## BaLaAgS3(010) surface (P2_1/m), 8.5 Å thick layer
BLYP results
E_vac − E_CBM: 2.19 eV

## Hg5S3Se2(100) surface (C2), 9.5 Å thick layer
DFT (PBEsol) results
E_vac − E_CBM: 4.70 eV

## SbSeCl (P3m1), atomically thin sheet, 2L
TASK results
remark: doubtful
E_vac − E_CBM: 3.81 eV

## Cs4KH5(11-20) surface (R-3m), 6.5 Å thick layer
N12-SX results
E_vac − E_CBM: 0.82 eV

## Tl3SeF (P21/m), (010) surface, 8.5 Å film
DFT (PBEsol) results
E_vac − E_CBM: 2.90 eV

## RbK4F5, film, in (110) orientation,, thickness ≈ 11 Å, indexed as {321} in the underlying cubic cell, Tl substituted for the outermost K
DFT (PBEsol) results
E_vac − E_CBM: 1.38 eV

## BaMgBiF(100) surface (P4/nmm), 7.0 Å thick layer
HISS+SOC results
E_vac − E_CBM: 2.54 eV

## SrPb2F6(001) surface (Immm), 12.4 Å thick layer
DFT-LDA results
E_vac − E_CBM: 2.25 eV

## Mg3Se2Te(010) surface (Cc), 19.4 Å thick layer
DFT (PBEsol) results
E_vac − E_CBM: 3.71 eV

## LaAgOSe(100) surface (P4/nmm), 8.2 Å thick layer
DFT (PBEsol) results
E_vac − E_CBM: 2.71 eV

## barium indate(001) surface (C2/m), 17.8 Å thick layer
HISS results
E_vac − E_CBM: 3.03 eV

## GaAl2P3(10-10) surface (P31m), 5.8 Å thick layer
optB88-vdW results
E_vac − E_CBM: 4.73 eV

## Sn2STe (Pmc21), (010) surface, 9.2 Å film
HISS results
E_vac − E_CBM: 4.05 eV

## Be2CdSe3 (Fdd2), (010) surface, 5.8 Å film
PBEsol+D3 results
E_vac − E_CBM: 3.42 eV

## neodymium nitride(110) surface (Fm-3m), 3.5 Å thick layer
DFT (PBEsol) results
E_vac − E_CBM: 1.62 eV

## CuV2F12, atomically thin sheet
HSE06 hybrid DFT results
E_vac − E_CBM: 6.43 eV

## CsAu2F7 (C2/c), (001) surface, 12.6 Å film
HSE06 hybrid DFT results
E_vac − E_CBM: 5.08 eV

## SnGe2 (Imma), (001) surface, 9.0 Å film, hydrogen-capped
DFT (PBEsol) results
E_vac − E_CBM: 4.03 eV

## ZnBi2F12, substitutional oxygen impurity at the fluorine site (site 2 of 6) in a sheet, 2.78% O-doped
r2SCAN meta-GGA results
E_vac − E_CBM: 8.21 eV

## Hf3SnS8 (P2/m), sheet, 1 layer
DFT-LDA results
E_vac − E_CBM: 6.04 eV

## Ga5P4Sb(100) surface (I-4), 8.8 Å thick layer
DFT (PBEsol) results
E_vac − E_CBM: 3.86 eV

## BeHg5Te6 (Cm), (010) surface, 20.2 Å film
HSEsol results
E_vac − E_CBM: 4.43 eV

## arsenopyrite-type FeAsTe(010) surface, 6.0 Å thick layer
r2SCAN meta-GGA results
E_vac − E_CBM: 4.99 eV

## YbAl2Si2(11-20) surface (P-3m1), 8.3 Å thick layer
HSE06 hybrid DFT results
remark: doubtful
E_vac − E_CBM: 3.52 eV

## Li2HgSiSe4(100) surface (I-42m), 14.3 Å thick layer
HSE06 hybrid DFT results
E_vac − E_CBM: 3.92 eV

## MgBeSe2(010) surface (Cm), 3.8 Å thick layer
HSE06 hybrid DFT results
E_vac − E_CBM: 2.59 eV

## InGaS2Se (Cm), (010) surface, 3.8 Å film
r2SCAN meta-GGA results
E_vac − E_CBM: 3.71 eV

## IrSiTe (P21/c), (100) surface, 11.5 Å film
DFT (PBEsol) results
E_vac − E_CBM: 4.82 eV

## In3NP2(110) surface (Cmc2_1), 7.7 Å thick layer
r2SCAN meta-GGA results
E_vac − E_CBM: 4.14 eV

## InAlSe2(001) surface (C2/c), 7.4 Å thick layer
DFT-LDA results
E_vac − E_CBM: 3.77 eV

## Ba2AuP(110) surface (Fm-3m), 11.0 Å thick layer
MS1 results
E_vac − E_CBM: 2.17 eV

## ZrTeSe4 (P2/m), atomically thin sheet, 1 monolayer
mTASK results
E_vac − E_CBM: 4.16 eV